{"compound": "3C-carborundum", "space_group": "F-43m", "system": "H_i–H_i complex, 3C host, defect with charge 0 and Cs point-group symmetry", "method": "PBEsol at r²SCAN's lattice", "d(H–C) at the defect [Å]": 1.100, "smallest bond length r(H–Si) at the defect centre [Å]": 1.499}